DFT results

TaTi3Si2Ge2 [Pmmm], uniaxial strain ε = +3% along [010] / optB88-vdW / calculated band gap Eg 0.0 eV